monoclinic Hf2CuBi [P2_1/m] by r2SCAN meta-GGA → average volume of hafnium atoms by Bader partitioning 16.8 Å³, average volume of copper atoms by Bader partitioning 19.0 Å³, average volume of bismuth atoms by Bader partitioning 30.1 Å³
orthorhombic Sr3IrGe3 [Cmcm] by r2SCAN meta-GGA → L* (CIELAB colour) 73, a* -2, b* value 5, chroma in the CIE L*a*b* colour space 5